Simulation summary

O8 Ru3 V1 (space group Immm, No. 71) by DFT-PBEsol (remark: without LO-TO splitting) -> top zone-centre optical mode 811 cm^-1
N6 Sr1 (space group Fddd, No. 70), at 5 GPa by DFT-r2SCAN (remark: without LO-TO splitting) -> top zone-centre optical mode 2220 cm^-1